DFT results

1. PdSnSe (space group Pca21): DFT-r2SCAN mean Bader charge (Pd) -0.31 e, mean Bader charge (Sn) 0.83 e, mean Bader charge (Se) -0.51 e
2. Ba7SrAu3 (space group Cm, no. 8): r2SCAN+rVV10 mean Bader charge (Ba) 0.65 e, mean Bader charge (Sr) 0.77 e, mean Bader charge (Au) -1.76 e
3. La2Ga3Ge4 (space group Cmce, no. 64): DFT-r2SCAN mean Bader charge (La) 1.45 e, mean Bader charge (Ga) 0.09 e, mean Bader charge (Ge) -0.80 e
4. Ca2In3 (space group Fdd2): DFT-r2SCAN mean Bader charge (Ca) 1.35 e, mean Bader charge (In) -0.90 e